When Ti3Co2RuSi3 (Amm2) is calculated with PBEsol (remark: doubtful: the cell and its end members may not have kept one structure), the excess enthalpy over a mechanical mixture of P-62m TiCoSi and P-62m TiRuSi is 6.309 meV atom⁻¹.